Simulation summary

| formula | case | theory | shortest O-Rh bond length between adsorbate and surface [angstrom] |
|---|---|---|---|
| oxygen atom bound to the bare rhodium(111) surface | at an adsorbate coverage of 1.01 per square nanometre | rev-vdW-DF2 | 1.98 |